Computed values

Ge–Ge scission by F⁻ in aqueous media (germanium modeled as the Ge(GeH3)3–GeH3 cluster), direct reaction in 1 M etchant without forming an adduct, 3 extra explicit solvent waters by ωB97M-V/C-PCM//B3LYP-D4 (remark: this method missed its lab check; ωB97M-V's barriers for Ge and SiGe are far above those from measured etch rates) => free energy of activation ΔG_act (25 °C, max. rise from reactants or any prior minimum) 164.6 kJ mol⁻¹, decadic logarithm of the Eyring–Polanyi rate per bond in s⁻¹ at 25 °C with etchant at 1 mol dm⁻³ -16.0
gaseous SnCl(OH), name: chloro(hydroxo)tin by ωB97M-V without VV10//ωB97X-D3(BJ) (remark: not checked against measurements) => mean static electronic polarisability 8.82 Å³